Calculated properties

When a 6-layer stack of BN in Ab Ca Ab Ca Ab Bc stacking (stacking sequence read from the bottom up, capital letters denote anions) is calculated with r2SCAN+rVV10 (remark: not checked against measurements), the layer-projected weight of the conduction band minimum (CBM) on layer 5 from the bottom is 37 % and the layer-projected weight of the conduction band minimum (CBM) on layer 6 from the bottom is 30 %.